crystal & space group & system & method & workfunction [eV] \\
\hline
Rh$_3$Zn$_2$Sb & P-3m1 & (11-20) surface, d$_{slab}$ = 8.7 Å & DFT-r2SCAN & 4.8 \\
La$_3$Pt$_3$P$_2$ & - & film with its surfaces parallel to the (001) planes, around 8 Å in thickness, indices relative to the ordered structure's axes, outermost Pt exchanged for Au & DFT-HSE06 & 3.8 \\
SrRuP & P4/nmm & (100) surface, 10.0 Å film & DFT-HSE06 & 3.3 \\
In$_3$PAs$_2$ & P-3m1 & (10-10) surface, d$_{slab}$ = 3.4 Å & MS-B86bl & 4.3 \\